amorphous silicon-nitrogen-hydrogen (37 at.% Si, 51 at.% N and 12 at.% H, 2.571 g/cc)
functional: r2SCAN with HSE06's shift
remark: a learned potential made the glass; this method failed a lab check: refractive index
index of refraction at 633 nm: 1.991

amorphous Zn0.75Hf0.14In0.11O1.2
functional: r2SCAN with HSE06's shift
remark: a learned potential made the glass
index of refraction at 633 nm: 2.062

amorphous silicon-carbon-nitrogen-hydrogen (13 at.% Si, 50 at.% C, 6 at.% N and 31 at.% H, 2.228 g/cc)
functional: r2SCAN with HSE06's shift
remark: a learned potential made the glass; this method failed a lab check: refractive index
index of refraction at 633 nm: 2.471

amorphous Si–B–C–N (22 at.% Si, 36 at.% B, 24 at.% C and 18 at.% N, 2.424 g/cc)
functional: r2SCAN with HSE06's shift
remark: a learned potential made the glass; this method failed a lab check: refractive index
index of refraction at 633 nm: 2.819

amorphous Zn0.5Ga0.26Ge0.24O1.37
functional: r2SCAN with HSE06's shift
remark: a learned potential made the glass
index of refraction at 633 nm: 1.899

amorphous silicon boron lanthanum oxynitride (B/(Si+B+La) = 0.17, La/(Si+B+La) = 0.15, N/(N+O) = 0.6)
functional: r2SCAN with HSE06's shift
remark: a learned potential made the glass
index of refraction at 633 nm: 1.906

amorphous B0.05C0.9N0.05 (3.338 g/cc)
functional: r2SCAN with HSE06's shift
remark: a learned potential made the glass; this method failed a lab check: refractive index
index of refraction at 633 nm: 2.616

amorphous B42Zn40Si18 oxide
functional: r2SCAN with HSE06's shift
remark: a learned potential made the glass
index of refraction at 633 nm: 1.657

amorphous silicon-nitrogen-hydrogen (39 at.% Si, 40 at.% N and 21 at.% H, 2.855 g/cc)
functional: r2SCAN with HSE06's shift
remark: a learned potential made the glass; this method failed a lab check: refractive index
index of refraction at 633 nm: 2.206

amorphous Zn0.47Ge0.24Sn0.23In0.06O1.5
functional: r2SCAN with HSE06's shift
remark: a learned potential made the glass
index of refraction at 633 nm: 1.982

amorphous Sn28Ga26In26Ge20 oxide
functional: r2SCAN with HSE06's shift
remark: a learned potential made the glass
index of refraction at 633 nm: 1.992

amorphous Sn0.7Zn0.25Mg0.05O1.7
functional: r2SCAN with HSE06's shift
remark: a learned potential made the glass
index of refraction at 633 nm: 2.072

amorphous Si–B–C (5 at.% Si, 60 at.% B and 35 at.% C, 2.369 g/cc)
functional: r2SCAN with HSE06's shift
remark: a learned potential made the glass; this method failed a lab check: refractive index
index of refraction at 633 nm: 3.040

amorphous silicon-carbon-hydrogen (20 at.% Si, 35 at.% C and 45 at.% H, 2.298 g/cc)
functional: r2SCAN with HSE06's shift
remark: a learned potential made the glass; this method failed a lab check: refractive index
index of refraction at 633 nm: 2.231

amorphous Zn71Ga15In14 oxide
functional: r2SCAN with HSE06's shift
remark: a learned potential made the glass
index of refraction at 633 nm: 2.060

amorphous Zn66W20Si14 oxide
functional: r2SCAN with HSE06's shift
remark: a learned potential made the glass
index of refraction at 633 nm: 1.891